DFT results

Crystal  Symmetry  Case  Theory  Remark  Result
AlHI adsorbed on the Al/Rh-terminated RhAl(110) surface  -  -  RPBE//rev-vdW-DF2  the same calculation in rev-vdW-DF2 missed its lab check; a bond is so stretched that an adsorbate may be little more than its pieces  reaction energy for formation from Al(s) and HI(g) -2.53 eV
YPdGe  Imm2  r2SCAN structure, axes a < c < b  HSE06 + Boltzmann transport with a constant mean free path  the same calculation in r2SCAN missed its lab check; so anisotropic that a polycrystal's value can lie far from the mean  apparent carrier concentration from the magnitude of the mean Hall coefficient at 295 K 1.52 ×10²² cm⁻³; 295 K Hall mobility per nm of MFP 1.56 cm²/(V s)
Si3Ge (space group P-4m2) in which In replaces 1.56% of the Ge atoms (1.9×10²⁰ cm⁻³)  -  ordered alloy phase, periodic dopants in the neutral charge state, undoped r2SCAN lattice vectors, spin-orbit effects omitted  DFT-r2SCAN  not checked against measurements  energy of the conduction valley at 0.33 of the way from Γ to Z relative to the band edge (undoped host) 0.189 eV; change on doping in the energy of the conduction valley at 0.33 of the way from Γ to Z relative to the band edge -0.002 eV
clean TiN (100) facet  -  reaction Ru(dmbd)(CO)3 → Ru(dmbd)(CO)2* + CO* (Ru(dmbd)(CO)3 = tricarbonyl(2,3-dimethylbutadiene)ruthenium) at a full inhibitor layer of acetylacetone (enol) (bound by Hacac → C5H7O2* + ½ H2; 3.4 per nm²), less one molecule per cell,, 1.78 nm² supercell, gas pressure 10 Pa  transition-state theory on r2SCAN+rVV10  not checked against measurements; its electronic state is in doubt; the product can fall back, so it assumes a further step that takes 1 s; with estimated vibrations  log10 of the net turnover frequency in s⁻¹ at 150 °C, neglecting competing reactions -12.7; log10 of the net turnover frequency in s⁻¹ at 250 °C, neglecting competing reactions -13.4; log10 of the net turnover frequency in s⁻¹ at 350 °C, neglecting competing reactions -13.9
bare Ru(0001) surface  -  intact adsorbed PH3, surface coverage 0.99 nm⁻²  r2SCAN on r2SCAN+rVV10 geometries  at best metastable, as a reacted form is lower  work function after adsorption 4.46 eV
InGaZnO4 in a low-density amorphous state at 5.53 g/cm³  -  Zn atom (bonded to 4 O at 1.93 to 2.01 Å), undefected host, quenched structure no. 1  r2SCAN with semicore states  such values missed their lab check; a learned potential made the glass  ⁶⁷Zn quadrupolar coupling constant C_Q 30.0 MHz
conversion of adsorbed TaCl5 and adsorbed AlI3 into adsorbed AlClI3 and adsorbed TaCl4 on Al-terminated Al3Ta(110)  -  -  r2SCAN+rVV10//rev-vdW-DF2  this method puts whole depositions too far uphill; a bond is so stretched that an adsorbate may be little more than its pieces; the program warned about an electronic state  energy change of the surface reaction, each species adsorbed on its own -0.21 eV
gas-phase dissociation MoO2(OMe) → MoO(OMe) + O  -  -  B2GP-PLYP-D3(BJ)//ωB97X-D3(BJ)  not checked against measurements  bond dissociation energy at 0 K 6.54 eV
the aqueous cleavage of the Si-O bond of SiF3-OSiH3 (a cluster model of SiO2) by HO2⁻ (keeping its O-O bond)  -  3 further explicit waters, etchant at 1 mol/L, associative path  ωB97M-V/C-PCM//B3LYP-D4  this method missed its lab check; in ωB97M-V/SMD it lies below a neighboring minimum, so is no barrier from that side  ΔG(TS5, Si-O breaking) at 25 °C relative to separated reactants -35.6 kJ mol⁻¹
(112) twin boundary in C54 TiSi2  -  with a the shortest axis and c the longest  DFT-r2SCAN  -  largest interstitial site radius, taken to the nearest atomic centre rather than the atom's surface 2.14 Å
amorphous In–Mg mixed oxide, In:Mg = 5:1 in at.%  -  -  DFT-r2SCAN  a learned potential made the glass; not checked against measurements  P(CN = 4) for Mg 13 %; P(CN = 5) for Mg 67 %; P(CN = 6) for Mg 20 %
Nb(CH3)3Cl2(a) → Nb(CH3)3Cl(a) + Cl(a) on the Si-terminated (10-12) face of NbSi2  -  -  RPBE//rev-vdW-DF2  the barrier may be too low, as DFT didn't follow the whole path; the reactant is unbound in this method, so this means little  E_a from the adsorbed reactant 0.19 eV